Computed values

Task: estimate the HSEsol result for Ga7As2P2Sb3 (P1, no. 1) (remark: doubtful: it includes the strain energy of another functional's geometry).
Answer: enthalpy of mixing ΔH_mix from the R3 end members Ga7As4Sb3 and Ga7P4Sb3 -0.481 meV per atom